{"formula": "CdZn4S2Te3", "sg": "Cm", "xc": "PET-OMAD-S (machine-learned potential)", "bulk modulus [GPa]": 55}
{"formula": "monoclinic HfZr2VN4", "sg": "C2, No. 5", "xc": "MACE-MPA-0 (machine-learned potential)", "bulk modulus [GPa]": 241}